Experiment gives Mg3V2O8 (Cmce) a static permittivity of 9.1 (orthorhombic, ceramic, at microwave frequency).
Q: What does r2SCAN give for orthorhombic magnesium orthovanadate (Cmce, orthorhombic)?
A: The ε(0) is 9.

Q: What does PET-MAD-S 1.6 (machine-learned potential) give for Ca2ZnAl6 (C2/m)?
A: The enthalpy of formation is -0.2 eV atom⁻¹.

Task: estimate the HSE06 result for cubic RuRhP (F-43m, cubic) (remark: without LO-TO splitting).
Answer: highest phonon wavenumber at q = 0 (without LO–TO splitting) 348 cm⁻¹

Q: What does vdW-DF2 give for trigonal LuHfSbO6 (P312, trigonal)?
A: The enthalpy of formation is -3.0 eV atom⁻¹.

Q: What does vdW-DF2 give for tetragonal Zr2TiNbGe2 (P-4m2, tetragonal)?
A: The cell volume per atom is 20 Å^3/atom.

Q: What does Stillinger-Weber (force field) give for trigonal Cd2HgSeTe2 (P3m1, trigonal)?
A: The cell volume per atom is 32 Å^3/atom.

Q: What does LAK give for rutile niobium(IV) oxide (fixed MoO2 cell)?
A: The density of states within about 0.2 eV of the Fermi energy is 0.776 states/eV per atom.

Task: estimate the r²SCAN+D3(BJ)+SOC result for triclinic CdTlF6 (P-1, triclinic) (remark: doubtful: it includes the strain energy of another functional's geometry).
Answer: enthalpy of formation -1.8 eV atom⁻¹

Task: estimate the PET-OMat-S (machine-learned potential) result for rhombohedral BaMoF6 (R-3, rhombohedral) (remark: doubtful).
Answer: cell volume per atom 24 Å^3/atom

Q: What does PBEsol give for rhombohedral B5Bi2As2Sb (R3m, rhombohedral) (under biaxial strain of +2% in the (0001) plane)?
A: The cell volume per atom is 18 Å^3/atom.

In experiments on unstrained WO3 (P21/c), the smallest direct gap is 3.5 eV (direct optical gap, photoelectrochemical).
Q: What does HISS+SOC give for orthorhombic tungstia (Pbcm, orthorhombic) (uniaxial strain ∥ [100]: +1.5%)?
A: The calculated direct gap Eg,dir is 3.142 eV.

Task: estimate the MACE-MPA-0 (machine-learned potential) result for tetragonal KAg2SbSe4 (I-42m, tetragonal) (under biaxial strain of -0.5% in the (100) plane).
Answer: cell volume per atom 31 Å^3/atom

Q: What does PET-OMAD-S (machine-learned potential) give for rhombohedral ZnPbPAs (R3m, rhombohedral) (remark: metallic, and in good metals electrons carry most of the heat; the lattice part leaves out scattering by electrons, so may be too high)?
A: The lowest zone-center optical phonon frequency (negative if imaginary) is 36.16 cm⁻¹, the directionally averaged lattice thermal conductivity κL at 300 K is 7.074 W m-1 K-1, the lattice thermal conductivity perpendicular to the c axis at 300 K is 8.711 W m-1 K-1, the c-axis phonon thermal conductivity κph at T = 300 K is 3.799 W m-1 K-1 and the isotropic average of the lattice thermal conductivity tensor at 300 K in the absence of isotopic disorder is 7.235 W m-1 K-1.

Task: estimate the r2SCAN result for trigonal RbPbSbBr6 (P312, trigonal).
Answer: enthalpy of formation -1.2 eV atom⁻¹

Task: estimate the TM result for monoclinic Rb2SrCd2S4 (C2/m, monoclinic) (remark: doubtful).
Answer: harmonic average of the effective mass of holes over crystal directions 1.151 mₑ

Q: What does HSE06 give for YZn2Ga2 (I4/mmm) (at 3 GPa)?
A: The cell volume per atom is 18 Å^3/atom.

Task: estimate the TM result for tetragonal Hf3PdAg2 (P4/mmm, tetragonal).
Answer: density of states within about 0.2 eV of the Fermi energy 1.156 states/eV per atom

Q: What does r²SCAN+rVV10 give for cubic tricopper germanide (Pm-3m, cubic)?
A: The cell volume per atom is 12 Å^3/atom.

Task: estimate the HISS result for Fe2Co (I4/mmm).
Answer: calculated band gap 0.0 eV

Q: What does r²SCAN+D4 give for Na6Ga2As3P (Cm)?
A: The calculated band gap is 1.3 eV.

Task: estimate the TM result for trigonal BaSbAsO6 (P312, trigonal) (under 8 GPa pressure).
Answer: cell volume per atom 14 Å^3/atom

Measurements on unstrained CoFe (wairauite, Pm-3m) find a density of 8.23 g/cm³ (calculated from X-ray cell). Measurements on unstrained CoFe (CsCl type (B2), Pm-3m) find a = 2.855 Å.
Task: estimate the r2SCAN result for B2 CoFe (Pm-3m, cubic) (under biaxial strain of -1% in the (111) plane).
Answer: cell length a 2.824 Å, mass density 8.466 g/cm^3, avg. NN distance rNN 2.437 Å, shortest center-to-vertex distance in the Fe coordination polyhedron 2.437 Å, longest Fe bond length in the first coordination shell 2.470 Å and out-of-plane strain normal to (111) 0.502 %

Task: estimate the LDA result for CdPb5Se6 (C2/m) (remark: doubtful: it includes the strain energy of another functional's geometry).
Answer: enthalpy of formation -0.6 eV atom⁻¹

Q: What does PET-OMAD-S (machine-learned potential) give for orthorhombic CaSnTi2O6 (Amm2, orthorhombic)?
A: The cell volume per atom is 13 Å^3/atom.

Task: estimate the rVV10 result for trigonal Mo2SSeTe2 (P3m1, trigonal).
Answer: enthalpy of formation -0.4 eV atom⁻¹

Q: What does r²SCAN+rVV10 give for hexagonal MnSn (P6/mmm, hexagonal)?
A: The density of states within about 0.2 eV of the Fermi energy is 0.521 states/eV per atom, the spin polarisation in the vicinity of the Fermi level is -9.99 % and the largest atomic spin magnetic moment is 2.784 Bohr magnetons.

Experimentally, SiC (β, F-43m) has a formation enthalpy of -65 kJ/mol (298.15 K).
Task: estimate the HSE06 result for hexagonal carborundum (P63/mmc, hexagonal) (remark: doubtful: it includes the strain energy of another functional's geometry).
Answer: enthalpy of formation 0.5 eV atom⁻¹

Task: estimate the r²SCAN+rVV10 result for CdI2-type silicon(IV) sulfide (P-3m1, trigonal) (shear strain of +2.4% between the [11-20] and [0001] directions).
Answer: strain energy 0.321 meV atom⁻¹ and shear stress 0.232 GPa

Task: estimate the PET-OMAD-S (machine-learned potential) result for orthorhombic TiInSi (Cmcm, orthorhombic).
Answer: enthalpy of formation -0.3 eV atom⁻¹

Q: What does LDA give for rhombohedral Ba2SSe (R3m, rhombohedral)?
A: The calculated band gap is 2.2 eV.

Task: estimate the rVV10 result for rhombohedral Pb3Cl3IBr2 (R3, rhombohedral).
Answer: harmonic average of the effective mass of holes over crystal directions 0.890 mₑ, Voigt–Reuss–Hill shear modulus 7.27 GPa, Hill Young's modulus EH 19.23 GPa, ω_max(Γ) of the simulation cell 158.2 cm⁻¹, mixing energy relative to PbClI and PbClBr in the P3m1 structure 2.747 meV atom⁻¹ and ν (Hill average) 0.322

Task: estimate the r2SCAN result for tetragonal CrAu5 (P4/mmm, tetragonal) (remark: not the ground state; without LO-TO splitting).
Answer: highest phonon wavenumber at q = 0 (without LO–TO splitting) 210 cm⁻¹